Simulation summary

- Ti2ZnO (space group Cmcm), (110) surface, 8.7 Å film: GGA-PBEsol surface energy σ 2.0 J/m²
- MgHfNiZn (space group F-43m, cubic), (110) facet, d_slab = 4.4 Å: r²SCAN+rVV10 surface energy σ 1.7 J/m²
- RuPt5 (space group P4/mmm), (101) surface, 8.0 Å film: HSE12 (remark: doubtful: it includes the strain energy of another functional's geometry) surface energy σ 2.2 J/m²
- Fe4Pt4Ni (space group I4/mmm), (100) surface, 12.1 Å film: HSE06 hybrid DFT (remark: doubtful: it includes the strain energy of another functional's geometry) surface energy σ 2.1 J/m²
- ScV2Ga4 (space group I4/mmm, tetragonal), (101) facet, d_slab = 8.0 Å: WC (remark: doubtful: it includes the strain energy of another functional's geometry) surface energy σ 1.7 J/m²
- MgScPtAu (space group F-43m, cubic), (110) facet, d_slab = 11.5 Å: HSE06 hybrid DFT (remark: doubtful: it includes the strain energy of another functional's geometry) surface energy σ 1.2 J/m²
- Li2BaSiTe4 (space group I-42m), (100) surface, 7.5 Å film: HSE06 hybrid DFT surface energy σ 0.3 J/m²
- La2Rh2Pd (space group P4/mbm), (100) surface, 3.7 Å film: GGA-PBEsol surface energy σ 1.2 J/m²
- SrCu2Sn (space group P63/mmc, hexagonal), (10-10) facet, d_slab = 7.6 Å: GGA-PBEsol surface energy σ 1.1 J/m²